Computed values

Fr₃FeF₆ (1 1 0) (space group Fm3̄m, cubic), 13.5 Å thick film
functional: r2SCAN
magnetic moment per atom: 0.50 μB per atom

orthorhombic LaGaO₃, calcium on the lanthanum site, 1 of 8 replaced
functional: WC
remark: doubtful: the moment doesn't fit the electron count, so bands are partly filled on this k-mesh
calculated max. energy gap near EF: 3.514 eV
calculated occupied-unoccupied gap: 0.000 eV
measured: undoped LaGaO3 (orthorhombic perovskite, Pnma): band gap 4.4 eV

Cu₃Sn (1 0 0) (space group I4/mmm, tetragonal), 9.6 Å thick film
functional: HSE06
remark: doubtful: it includes the strain energy of another functional's geometry
specific surface energy: 1.02 J m⁻²

Ge₉C (space group Cm, monoclinic), neutral hydrogen interstitial, 30-atom supercell, Ge-rich conditions
functional: PET-OMat-S (machine-learned potential)
formation energy E_f: -1.00 eV

full-Heusler Co₂FeAl, vanadium on the aluminum site, 12.5% V doping
functional: r2SCAN
remark: doubtful
mean density of states in a window of roughly ±0.4 eV centred on EF: 0.247 states/eV per atom
spin polarisation in the vicinity of the Fermi level: 53.66 %
total magnetic moment per cell: 42 μB
largest local magnetic moment (spin contribution): 2.973 μB

BaCuSn (space group P4/nmm, tetragonal), strontium on the barium site, 1 of 8 replaced
functional: PET-MAD-S 1.6 (machine-learned potential)
substitution energy: 0.03 eV

Ti₂MnFeRh₂Al₂ (space group P4̄m2, tetragonal), neutral rhodium vacancy (site 1 of 2), 32-atom cell, μi = μi(pure element)
functional: PBEsol
formation energy E_f: 3.81 eV

PrCuSb₂ (1 0 0) (space group P4/nmm, tetragonal), 6.5 Å thick film
functional: PBEsol
mean nearest-neighbour (NN) spacing: 2.814 Å
film thickness (nucleus to nucleus): 4.658 Å
shortest interatomic contact: 2.532 Å